DFT results

formula & case & method & remark & BE(Pd 3d5/2) relative to the Fermi edge with single-line experimental calibration [eV] & Pd 3d5/2 binding energy shift relative to the substrate peak [eV] & Pd 3d5/2 core-level shift excluding final-state screening, relative to the same line of the substrate [eV] & Pd 3d5/2 XPS shift due to final-state effects, measured from the substrate's own peak [eV] \\
\hline
adsorbate-free Pd(111) & surface Pd atom (bonded to 9 Pd, and to Cl of the adsorbate; 0.1 Å above the adsorbate-free surface's top heavy atom; one of 3 alike) beside intact adsorbed HfCl4, adsorbed at an areal density of 0.95/nm² & r²SCAN ΔSCF on r²SCAN+rVV10 geometries & its lab check passed, but had no case like this & 335.14 & 0.06 & -0.06 & 0.12 \\